When Sn2Si3Ge5 [Cm] is calculated with PET-OMAD-S (machine-learned potential) (remark: without LO-TO splitting), the ω_max(Γ) is 442 cm-1. When WSTe [R3m] (-0.5% biaxial strain parallel to (0001)) is calculated with PET-OMat-S+D3(BJ) (machine-learned potential) (remark: without LO-TO splitting), the ω_max(Γ) is 401 cm-1.